First-principles data

At the DFT (PBE) level, a neutral Hf-site vacancy (V_Hf) in TiHfN (Pmn2₁) (24-atom supercell) shows an average outward relaxation of the first-neighbor shell around the defect of 0.041 Å and a maximum host-atom displacement of 0.134 Å.